Compound; Case; Functional; Remark; Activation barrier (from the adsorbed state) [eV]; Transition-state energy (relative to the separated reactants) [eV]; Reverse barrier (from an intermediate) [eV]
α-cristobalite SiO2(101) with 4.9 single silanols per nm²; "reaction O-SiH2I* + H2O → O-SiH2(OH)* + HI (co-reactant's ligand exchange; following O-H* + SiH2I2 → O-SiH2I* + HI; the grafted Si is bonded to one O of the surface), 1.63 nm² cell"; HSE06-D3(BJ)//r2SCAN+rVV10; "r2SCAN+rVV10 missed its lab check on barriers; the saddle covers only part of the step"; 0.60; -0.12; 0.75